When Sr2Li2SiGe (P4mm) is calculated with MACE-MPA-0 (machine-learned potential) (remark: without LO-TO splitting), the highest zone-center phonon is 344 cm-1. We ran r2SCAN on CsH2N (#11) and found that its theoretical band gap is 2.54 eV. When Hf2PbN (#194) is calculated with LDA, the volume is 16.5 Å³/atom. We ran PET-MAD-S 1.6 (machine-learned potential) on ZnSiSb2 (#33) and found that its bulk modulus is 55 GPa. We ran PBEsol on K2TeS2 (#36) and found that its transverse speed of sound in a polycrystal is 1.972 km/s and its elastic Debye temperature is 215.2 K. When BaZnGa3 (I-4m2) is calculated with PET-MAD-S 1.6 (machine-learned potential), the shear modulus (Hill average) is 34.20 GPa, the Young's modulus (Hill average) is 83.34 GPa, the elastic constant C11 is 92.13 GPa, the elastic constant C12 is 22.81 GPa, the elastic constant C13 is 32.99 GPa and the elastic constant C33 is 82.24 GPa. We ran PBEsol on ordered CdS0.8Te0.2 (#156) (using the Hg5S4Te cell parameters) and found that its lowest optical phonon at the zone centre (negative if imaginary) is 15.09 cm⁻¹. When TaNb2Mo5 (#139) is calculated with PET-OMat-S (machine-learned potential), the bulk modulus is 224 GPa.